{"compound": "amorphous InGaZnO4 (cooled at 3 K/ps)", "system": "O atom (bonded to 3 In; 2.72 Å from the defect) at an O vacancy holding two H (charge +2; as one H on metal and a hydroxyl; the missing O was bonded to 2 In and 1 Ga; nearest metals Ga at 1.9 Å, In at 2.0 Å, In at 2.3 Å, Ga at 3.3 Å and Zn at 3.6 Å)", "method": "r²SCAN", "remark": "not checked against measurements; a learned potential made the glass; without the cell's charged background, about 0.2 eV higher per unit of positive charge; with the core hole its sign may differ", "initial-state O 1s binding energy relative to the average for oxygen in the defect-free film [eV]": -0.17, "initial-state chemical shift of the O 1s XPS binding energy from the same atom's defect-free value [eV]": 0.29}
{"compound": "amorphous indium gallium zinc oxide with an atomic ratio of In:Ga:Zn = 3:1:1", "system": "O atom (bonded to 2 In and 1 Ga; to 3 In and 1 Ga without the defect; 2.33 Å from the defect) at an O vacancy (charge 0; the missing O was bonded to 2 In and 1 Ga; nearest metals Ga at 1.6 Å, In at 1.9 Å, In at 2.6 Å, In at 3.5 Å and In at 3.7 Å)", "method": "HSE06 on r2SCAN geometries", "remark": "such values missed their lab check; a learned potential made the glass; it may ionize in a larger cell", "NQCC C_Q for ¹⁷O [MHz]": 4.14}